Calculated properties

NaBiSSe in R3m was studied in DFT-PBEsol, where its electron band mass equals 0.19 m_e. Mo3WO12 in P4 was studied in DFT-PBEsol, where its electron band mass equals 0.21 m_e. Within DFT-HSE06, ScInS2 in P6_3/mmc is found to have an electron band mass of 0.40 m_e. Na2Ag2TiSe4 in C222 was studied in DFT-HSE06, where its electron band mass equals 0.67 m_e. Al3AsSb2 in P3m1 was studied in DFT-PBEsol, where its electron band mass equals 0.10 m_e. Within SCAN+rVV10, AsInO3 in Pna21 is found to have an electron band mass of 1.01 m_e. Within rev-vdW-DF2, Al3As3Si3Se2S in P31m (remark: doubtful) is found to have an electron band mass of 0.44 m_e. Within HSE12, ordered Hg0.25Cd0.75S0.25Te0.75 in P3m1 is found to have an electron band mass of 0.10 m_e.